First-principles data

tetragonal V₂Pt₃ [I4/mmm] by PET-OMat-S (machine-learned potential) -> frequency of the lowest Γ-point optical mode (negative values denote imaginary frequencies) 66.38 1/cm
trigonal ZnSe [P3m1], +3% biaxial strain in the (0001) plane by DFT (PBEsol) -> frequency of the lowest Γ-point optical mode (negative values denote imaginary frequencies) 25.75 1/cm
La2Cu3Si [Pmm2] by r2SCAN meta-GGA -> frequency of the lowest Γ-point optical mode (negative values denote imaginary frequencies) 70.29 1/cm
tetragonal LaLuCu₂O₂Te₂ [P4mm] by HSE06 hybrid DFT -> frequency of the lowest Γ-point optical mode (negative values denote imaginary frequencies) 46.18 1/cm